Simulation summary

[r2SCAN+rVV10] bare (110)-oriented tungsten surface, surface W atom (bonded to H and 10 W; level with the adsorbate-free surface's top heavy atom; one of 2 alike) beside reacted HexSH (split into C6H13S (on W) and H (on W)), adsorbed at an areal density of 0.88/nm² (remark: other products may be lower): bond length W-H = 1.90 Å, shortest bond length W-W = 2.69 Å, longest bond length W-W = 3.16 Å